We ran RPBE on Zr2HfC (P63/mmc) (on the lattice of Zr2RuC) and found that its DOS near EF (about ±0.2 eV) is 0.382 states/eV per atom.